Calculated properties

With r2SCAN+rVV10, we obtain for a (112̄0) slab in vacuum with 10 cation layers cleaved from bulk wurtzite GaN (space group P6_3mc) (adsorbate density 1 NH₃/29 Å² on each face) (remark: not checked against measurements) a vertical distance from cation layer 1 to cation layer 2, counted from the surface and averaged over the upper and lower faces of 1.497 angstrom, a vertical distance from cation layer 2 to cation layer 3, counted from the surface and averaged over the upper and lower faces of 1.615 angstrom, a vertical distance from cation layer 3 to cation layer 4, counted from the surface and averaged over the upper and lower faces of 1.584 angstrom, a vertical distance from cation layer 4 to cation layer 5, counted from the surface and averaged over the upper and lower faces of 1.593 angstrom and a vertical distance from cation layer 5 to cation layer 6, counted from the surface and averaged over the upper and lower faces of 1.589 angstrom. With r2SCAN+rVV10, we obtain for an isolated slab with 6 metal-atom layers built from bulk antipolar Pbca Hf₀.₅Zr₀.₅O₂ in the (001) orientation (10.0 x 5.2 x 5.1 Å reference cell for hkl, interleaved Hf and Zr planes, top and bottom surfaces each with 5 H₂O adsorbed per 53 Å² cell) (remark: not checked against measurements) a vertical distance from cation layer 1 to cation layer 2, counted from the surface and averaged over the upper and lower faces of 2.548 angstrom, a vertical distance from cation layer 2 to cation layer 3, counted from the surface and averaged over the upper and lower faces of 2.529 angstrom and a vertical distance from cation layer 3 to cation layer 4, counted from the surface and averaged over the upper and lower faces of 2.532 angstrom. With r2SCAN+rVV10, we obtain for a T-phase (P42/nmc) ZrO₂ (101) film with 6 layers of metal ions and vacuum on both sides ((a, b, c) = (3.6, 3.6, 5.2) Å for indexing, bare slab in a (1 × 2) simulation cell) (remark: not checked against measurements) a vertical distance from cation layer 1 to cation layer 2, counted from the surface and averaged over the upper and lower faces of 2.915 angstrom, a vertical distance from cation layer 2 to cation layer 3, counted from the surface and averaged over the upper and lower faces of 2.952 angstrom and a vertical distance from cation layer 3 to cation layer 4, counted from the surface and averaged over the upper and lower faces of 2.951 angstrom. Calculations on a free-standing (-101) film of 8 cation layers cut from monoclinic (P21/c) HfO2 (at -1.5% biaxial strain, bare) with r2SCAN+rVV10 (remark: not checked against measurements) yield a vertical distance from cation layer 1 to cation layer 2, counted from the surface and averaged over the upper and lower faces of 1.895 angstrom, a vertical distance from cation layer 2 to cation layer 3, counted from the surface and averaged over the upper and lower faces of 2.036 angstrom, a vertical distance from cation layer 3 to cation layer 4, counted from the surface and averaged over the upper and lower faces of 2.037 angstrom and a vertical distance from cation layer 4 to cation layer 5, counted from the surface and averaged over the upper and lower faces of 2.001 angstrom.